DFT results

AlB2N3 (space group P3m1), under 3 GPa pressure by r²SCAN0 => theoretical band gap 5.51 eV
CaSc2TiO6 (space group R3) by GW (G0W0 from HSE06) => theoretical band gap 6.06 eV
Ge3C (space group P3m1), under biaxial strain of -1.6% in the (10-10) plane by HSE06 hybrid DFT => theoretical band gap 0.00 eV
Ni5AlAs (space group P4/mmm) by LAK => theoretical band gap 0.00 eV
Fr5HBr4 (space group I4/m) by r2SCAN meta-GGA => theoretical band gap 3.02 eV
full-Heusler MnCo2Sn, uniaxial strain ε = +1.5% along [110] by OFR2 => theoretical band gap 0.00 eV
AlSiP (space group R3m), +2.25% biaxial strain in the (11-20) plane, other dimensions held by HSE06 hybrid DFT => theoretical band gap 1.66 eV
CuGaSe2 (space group P3m1), in the CuInSe2 lattice by DFT-LDA => theoretical band gap 0.00 eV [lab value: unstrained CuGaSe2 (chalcopyrite, I-42d): band gap = 1.68 eV (300 K)]